Simulation summary

Q: What does ωB97M-V/C-PCM//B3LYP-D4 give for Si–Si bond cleavage in the silicon cluster model Si(SiH3)(OH)2-SiH3 by HF2⁻ in the presence of NH4⁺ in aqueous solution (with 3 extra water molecules treated explicitly, 1 mol L⁻¹ preassembled etchant, via an associative pathway) (remark: this method missed its lab check)?
A: The Gibbs energy barrier at 25 °C (largest rise from the reactants or any minimum reached first) is 53.1 kJ/mol and the log10 of the Eyring rate per bond in s⁻¹ (25 °C, 1 mol/L of preassociated etchant) is 3.5.

Task: estimate the PBEsol on r²SCAN+rVV10 geometries result for a short-circuited HfN(111)/AlN(0001)/HfN(111) capacitor with a wurtzite film and N-terminated electrodes (8 cation layers thick, rock-salt HfN strained to match the film, abrupt interfaces, single domain) (remark: the same calculation in r2SCAN+rVV10 missed its lab check; includes any change in the interface's bonding).
Answer: change in the electron barrier on polarization switching (pointing away from the electrode minus toward it) -1.57 eV

Q: What does DD-PBE0 on HSE06 geometries give for Cu on Si's site in zinc-blende SiGe (F-43m) (an ordered alloy, charge -2, spin 1/2, about Cs symmetry, nucleus: Si with 4 Ge at 2.40 to 2.41 Å, 6.12 Å from the atom with the most spin, mean of 2 alike) (remark: the isotropic part lacks core polarization)?
A: The isotropic ²⁹Si hyperfine coupling a is -7.52 MHz and the axial ²⁹Si hyperfine coupling b (A∥ = a + 2b) is -1.68 MHz.

Task: estimate the HSE06 (partly with r²SCAN force constants) + T-matrix and Boltzmann transport result for the point defect Cl_N in cubic BN (boron nitride) (F-43m, #216) (defect charge +1, spin moment 1 μ_B, 1×10²⁰ defects per cm³, phonon-electron scattering not included) (remark: the same calculation in r2SCAN missed its lab check on dopants that give free carriers; the defect's scattering is probably a little low; leaves out scattering by the defect's spin or reorientation).
Answer: lattice thermal conductivity at 200 K 879 W/(m K), lattice thermal conductivity at 400 K 339 W/(m K) and lattice thermal conductivity at 600 K 270 W/(m K)

Task: estimate the RPBE-D3//r²SCAN+rVV10 result for TiCl4 on free-standing monolayer MoS2 with 1/16 of the top-layer S atoms removed (molecular adsorption, coverage 0.72 nm⁻²) (remark: not checked against measurements).
Answer: adsorption energy (negative if bound) -0.54 eV

Q: What does DD-PBE0 on HSE06 geometries give for the point defect Y_Si in 4H-carborundum (P63mc, #186) (4H polytype, charge 0, spin 1/2, on the quasi-cubic site of Si, about Cs symmetry, nucleus: Y with 5 C at 2.20 to 2.91 Å, part of the defect, 2.23 Å from the atom with the most spin)?
A: The net spin on the atom (in its Voronoi cell) is 0.086 electrons.

Task: estimate the DD-r²SCAN result for a W_In-V_In pair in monoclinic InGaZnO4 (indium gallium zinc oxide) (P2/m, #10) (cation-ordered supercell, global-minimum configuration found per charge state) (remark: the supercell may bias an open shell's anisotropy; not checked against measurements).
Answer: slope of the formation energy with tensile biaxial strain in the (001) plane (charge +1, Fermi level at the valence band top) 231 meV/% and slope of the formation energy with tensile strain under uniaxial stress along [100] (charge +1, Fermi level at the valence band top) 62 meV/%

Q: What does DFT (r2SCAN) give for a Si_As-V_As pair in GaAs (gallium monoarsenide) (in the q = +2 charge state)?
A: The Bader charge of Ga (one atom 1.7 Å from the defect's centre) is 0.38 e, the Bader charge of Ga (mean over 2 atoms 3.1 Å from the defect's centre) is 0.52 e, the Bader charge of As (mean over 3 atoms 3.5 Å from the defect's centre) is -0.66 e, the Bader charge of Ga (mean over 2 atoms 3.6 Å from the defect's centre) is 0.61 e, the Bader charge of Ga (one atom 4.2 Å from the defect's centre) is 0.52 e and the Bader charge of As (mean over 2 atoms 4.5 Å from the defect's centre) is -0.65 e.

Q: What does collision theory for hard spheres 5 Å across give for the gas-phase insertion B(CH3)3 + SiH2 → CH3B(CH3)SiH2CH3 (remark: not checked against measurements; no saddle was found, and the real rate may be far lower; may be far slower at low pressure)?
A: The log10 of an upper bound on the rate constant in cm³ molecule⁻¹ s⁻¹ (100 °C, high-pressure limit) is -9.3, the log10 of an upper bound on the rate constant in cm³ molecule⁻¹ s⁻¹ (200 °C, high-pressure limit) is -9.3, the log10 of an upper bound on the rate constant in cm³ molecule⁻¹ s⁻¹ (300 °C, high-pressure limit) is -9.2 and the log10 of an upper bound on the rate constant in cm³ molecule⁻¹ s⁻¹ (400 °C, high-pressure limit) is -9.2.

Q: What does DFT (r2SCAN) give for NbN (Fm-3m) (in tension along [111], other stresses relaxed) (remark: not checked against measurements; in r2SCAN the structure is unstable, or nearly so, even before it's strained; another distortion may set in much earlier; earlier instabilities weren't tested)?
A: The engineering tensile strain at the peak stress is 52.5 %.

Task: estimate the HSE06-D3(BJ)//r²SCAN+rVV10 result for the etch step (*O)3Si(OH) + HF(g) + NH3(g) → (*O)2SiF(OH) + *OH + NH3(g) (HF breaking the Si-O back bond, with NH3 as the proton's relay) on α-quartz SiO2(10-10) with 7.6 vicinal silanols per nm² (supercell cross-section 1.31 nm²) (remark: not checked against measurements).
Answer: co-adsorption energy of both molecules before reaction (negative if bound) -1.32 eV, reaction energy (from the separated reactants to the separated products) 0.48 eV, reaction energy (from the separated reactants to the separated products, at the best site found) -0.31 eV and reaction energy (from the separated reactants to the adsorbed products, before desorption) 0.01 eV

Q: What does B3LYP-D4/C-PCM give for the second intermediate in the aqueous cleavage of the Ga-O bond of [Ga(OH)3-OSi(OH)3]⁻ (a cluster model of a silicate of Ga) by H3PO4 (3 further explicit waters, etchant at 1 mol/L, a path on which the metal first binds the new group; at this point: with the bond whole and a new group other than water on the metal)?
A: The Ga-O distance (bond to the leaving group) is 2.155 Å.

Task: estimate the r²SCAN on r²SCAN+rVV10 geometries result for a Hf atom (bonded to 4 Br, and to 2 O of the surface) of intact adsorbed HfBr4 on O-covered Mo(110) (0.50 ML, threefold sites, 2×1) (coverage 0.89 × 10¹⁴ cm⁻²) (remark: partly dissociated, with a bond stretched by over 18%).
Answer: Bader charge of Hf (ground state) 2.26 e, Bader charge of Hf (with the core hole, counting its charge) 2.04 e and adsorbate's gain of Bader electrons with the core hole (which overstates the charge transfer) 1.00

Q: What does transition-state theory on rev-vdW-DF2//r²SCAN+rVV10 give for the reaction MoO2Cl2 → MoO2Cl* + Cl* at a full inhibitor layer of ethanol (bound by EtOH + OH* → C2H5O* + H2O; 5.9 per nm²) on amorphous HfO2 surface bearing 6.7 OH groups per nm² (in-plane cell area 1.19 nm², pressure of the gas 10 Pa) (remark: not checked against measurements; one patch of a glass that a learned potential made; with estimated vibrations)?
A: The log10 of the rate constant of the reaction from the adsorbed state in s⁻¹ (400 °C) is 2.3.

Q: What does r²SCAN-D4//ωB97X-D3(BJ) give for the gas-phase reaction CH3C(O)OH + Si(OH)3(Si(OH)3) → SiH(OH)3 + Si(OH)3(OC(O)(CH3)) (second reactant: a molecular model of an oxygen vacancy, which is an Si-Si bond; surface modeled: silica) (remark: not checked against measurements)?
A: The reaction enthalpy at 298 K is -133.2 kJ/mol.

Task: estimate the ωB97M-V/SMD//B3LYP-D4 with no outer waters result for the aqueous equilibrium [Cu(H2O)6]²⁺ + C2H4O7P2⁴⁻ ⇌ [Cu(C2H5O7P2)(OH)(H2O)2]²⁻ + 3 H2O (ligand, in any protonation state: 1-hydroxyethane-1,1-diphosphonate) (remark: this method missed its lab check; the method's mean absolute error on like measurements is 8.1 log units).
Answer: log10 of the binding constant at 25 °C 33.9 and standard Gibbs energy of reaction at 25 °C -193.6 kJ/mol

Task: estimate the RPBE//PBE0-D3(BJ) result for the gas-phase reaction Al(CH3CH(CH3)O)(N(CH3)2)2 → AlH(CH3CH(CH3)O)(N(CH3)2) + CH3NCH2 (remark: the same calculation in ωB97M-V missed its lab check on main-group barriers).
Answer: activation enthalpy at 298 K (one step) 152.4 kJ/mol

Q: What does harmonic transition-state theory on r²SCAN+rVV10//rev-vdW-DF2 give for the reaction AlH2(dmap)* → AlH2* + dmap* on Al/Ni-terminated NiAl(110) (dmap: 1-dimethylamino-2-propoxide) (remark: the same calculation in rev-vdW-DF2 missed its lab check on barriers; only an estimate, as no saddle converged)?
A: The log10 of the forward rate constant in s⁻¹ (200 °C) is -3.5, the log10 of the forward rate constant in s⁻¹ (300 °C) is -0.6, the log10 of the forward rate constant in s⁻¹ (400 °C) is 1.5, the log10 of the backward rate constant in s⁻¹ (300 °C, per site at unit coverages) is 6.0 and the log10 of the reaction probability per collision from the gas (300 °C) is 0.0.

Q: What does HSE06-D3//r²SCAN+rVV10 give for MeOH adsorbed on amorphous Al2O3 with 7.2 F per nm² (molecular adsorption, coverage 0.90 nm⁻²) (remark: not checked against measurements; one small patch, and a learned potential made the glass; the surface is metastable, as it has a lower form)?
A: The adsorption energy (negative if bound) is -1.49 eV.

Task: estimate the harmonic transition-state theory on rev-vdW-DF2 result for HCO* → CO* + H* on Ir(211) (remark: this method missed its lab check on barriers; the saddle is mainly another motion than the bond's breaking).
Answer: log10 of the forward rate constant in s⁻¹ (200 °C) 8.8, log10 of the forward rate constant in s⁻¹ (300 °C) 9.7, log10 of the forward rate constant in s⁻¹ (400 °C) 10.4 and log10 of the backward rate constant in s⁻¹ (300 °C, per site at unit coverages) -1.8

Q: What does scalar-relativistic CCSD(T) give for an isolated neutral F–Xe atom pair (most stable electronic state found, E = 0 for the dissociated atoms) (remark: not checked against measurements)?
A: The interaction energy (1.8 Å apart) is 1.263 eV, the interaction energy (2 Å apart) is 0.216 eV and the interaction energy (2.2 Å apart) is -0.071 eV.

Task: estimate the scalar-relativistic CCSD(T) result for an isolated pair of neutral F and Cs atoms (lowest electronic state found, classical scattering by the repulsive part of the potential, by centre-of-mass energy) (remark: not checked against measurements).
Answer: momentum-transfer cross section (at 100 eV) 3.29 Å², momentum-transfer cross section (at 300 eV) 2.05 Å², momentum-transfer cross section (at 1000 eV) 1.00 Å² and momentum-transfer cross section (at 3000 eV) 0.464 Å²

Q: What does harmonic transition-state theory on r²SCAN+rVV10//rev-vdW-DF2 give for the reaction AlBr* → Al* + Br* on Al-terminated γ-TiAl(110) (remark: the same calculation in rev-vdW-DF2 missed its lab check on barriers; the slab's lower magnetic state isn't used)?
A: The log10 of the forward rate constant in s⁻¹ (200 °C) is 1.4, the log10 of the forward rate constant in s⁻¹ (300 °C) is 3.3, the log10 of the forward rate constant in s⁻¹ (400 °C) is 4.7, the log10 of the backward rate constant in s⁻¹ (300 °C, per site at unit coverages) is 11.3 and the log10 of the reaction probability per collision from the gas (300 °C) is 0.0.

Task: estimate the optB88-vdW//rev-vdW-DF2 result for CpH adsorbed on Al-terminated θ-CuAl2(001) (remark: the same calculation in rev-vdW-DF2 missed its lab check).
Answer: adsorption energy (negative if bound) -1.57 eV and formation energy (against CH4(g) and H2(g)) 4.40 eV

Task: estimate the r²SCAN-D4//ωB97X-D3(BJ) result for the dissociative attachment process e + SF5Cl → Cl⁻ + SF5 in the gas phase (remark: not checked against measurements).
Answer: thermochemical threshold energy at 0 K -1.24 eV

Task: estimate the hybrid DFT (HSE06) result for missing N atom near the interface of a SiO2 film on GaN(1-100) (1.8 Å into the GaN from interface 2, site bonded to 4 Ga) (remark: one site in one model; the defect moves or rebonds away from this site; this method missed its lab check).
Answer: effective correlation energy U (charge 0) -1.02 eV

Q: What does DD-PBE0 give for N-doped amorphous Ga-Zn-O (one N_O, Ga:Zn = 5:1) (O site, d(Ga–O) = 1.87, 1.93, 1.95 Å in the defect-free cell) (remark: a learned potential made the glass; not checked against measurements, and a related check on crystals missed; one site in one model)?
A: The reaction energy of filling the O vacancy (negative if favourable) (from ½N2, charge 0 when empty and -1 when filled, Fermi level at the conduction band minimum) is -1.43 eV and the reaction energy of filling the O vacancy (negative if favourable) (from ½N2, charge +2 when empty and -1 when filled, Fermi level at the conduction band minimum) is -3.29 eV.

Q: What does hybrid DFT (HSE06) give for vanadium at the gallium position in β-gallium sesquioxide (Wyckoff position 4i, 6-fold coordinated by O, average bond length 2.00 Å)?
A: The distance from the V atom to its nearest neighbour, O (charge +2) is 1.71 Å, the displacement of the V atom from the lattice site (charge +2) is 0.17 Å, the distance from the V atom to its nearest neighbour, O (charge +1) is 1.85 Å, the displacement of the V atom from the lattice site (charge +1) is 0.03 Å, the distance from the V atom to its nearest neighbour, O (charge 0) is 1.94 Å and the displacement of the V atom from the lattice site (charge 0) is 0.03 Å.

Task: estimate the unimolecular rate theory on ωB97M-V//PBE0-D3(BJ) result for gaseous CH3CH(CH3)NCHCHO (at 10 Pa with 100 Pa N2 as the bath gas) (remark: this method missed its lab check on main-group rates; faster routes may be missing).
Answer: log10 of an upper bound on the total one-step unimolecular decomposition rate in s⁻¹ (100 °C) -21.7, log10 of an upper bound on the total one-step unimolecular decomposition rate in s⁻¹ (200 °C) -13.0, log10 of an upper bound on the total one-step unimolecular decomposition rate in s⁻¹ (300 °C) -7.4, log10 of an upper bound on the total one-step unimolecular decomposition rate in s⁻¹ (400 °C) -3.4 and temperature at which an upper bound on the total one-step unimolecular decomposition rate reaches 0.01 s⁻¹ 445 °C

Task: estimate the rev-vdW-DF2 result for the reaction Ru(Me-amd)2(CO)* → Ru(Me-amd)2* + CO* on Ru(10-11) (Me-amd: N,N'-dimethylacetamidinate).
Answer: Ru-C distance in the transition state (breaking bond) 2.80 Å, magnitude of the transition state's imaginary frequency (rigid slab) 145 cm-1, net Bader charge on the adsorbate in the transition state -0.95 e and zero-point correction to the forward barrier -0.03 eV

Task: estimate the DFT (r2SCAN) result for 0.781 at.% B-substituted Ge (Fd-3m, impurity density 3.4×10²⁰ cm⁻³) (neutral dopants arranged periodically, fixed undoped r2SCAN cell, without spin-orbit interaction, E_c evaluated at L) (remark: not checked against measurements).
Answer: energy of the conduction valley at Γ relative to the band edge (undoped host) -0.062 eV, change on doping in the energy of the conduction valley at Γ relative to the band edge -0.002 eV, energy of the conduction valley at 0.81 of the way from Γ to X relative to the band edge (undoped host) 0.346 eV and change on doping in the energy of the conduction valley at 0.81 of the way from Γ to X relative to the band edge 0.007 eV

Q: What does LAK on r²SCAN geometries give for a Zn atom (neighbours O at 1.97, 1.98 and 2.12 Å; H at 1.60 Å; nearest metal Zn at 2.59 Å; 1.6 Å from the defect) at interstitial H (charge -1; as H on metal; nearest metals Zn at 1.6 Å, Zn at 1.7 Å, In at 2.7 Å, In at 3.4 Å and Ga at 3.6 Å) in amorphous oxide with a metal composition of In:Ga:Zn = 5:1:6 (remark: such values missed their lab check; a learned potential made the glass; usually not the lowest form at this charge; includes a lasting rearrangement of the glass)?
A: The quadrupole coupling C_Q of ⁶⁷Zn is 29.9 MHz and the field-gradient asymmetry η is 0.57.